{"formula": "RbPrSe2", "sg": "R-3m", "xc": "r2SCAN+rVV10", "remark": "4f levels left out", "pressure derivative of the band gap [meV/GPa]": -51.0, "calculated volume deformation potential of the band gap aV [eV]": 1.93, "calculated aV (lowest direct gap) [eV]": 2.13, "bulk modulus B [GPa]": 37.8}
{"formula": "LiGaSeS", "sg": "Cc", "xc": "r2SCAN", "pressure derivative of the band gap [meV/GPa]": 84.0, "calculated volume deformation potential of the band gap aV [eV]": -3.67, "calculated aV (lowest direct gap) [eV]": -3.67, "bulk modulus B [GPa]": 43.7}
{"formula": "Sc2GeSe4", "sg": "Fd-3m", "xc": "r2SCAN+rVV10", "pressure derivative of the band gap [meV/GPa]": -80.0, "calculated volume deformation potential of the band gap aV [eV]": 4.54, "calculated aV (lowest direct gap) [eV]": 3.79, "bulk modulus B [GPa]": 56.7}
{"formula": "double perovskite Ca3ReO6", "xc": "r2SCAN", "pressure derivative of the band gap [meV/GPa]": 1.9, "calculated volume deformation potential of the band gap aV [eV]": -0.25, "relative change in magnetic moment per unit volumetric strain, (dM/M)/(dV/V)": 0.96, "bulk modulus B [GPa]": 128}